Computed values

## Sr4Sn4O11 in Pm
hybrid DFT (HSE06) results
computed widest gap near the Fermi level: 1.245 eV
computed gap between filled and empty levels: 0.660 eV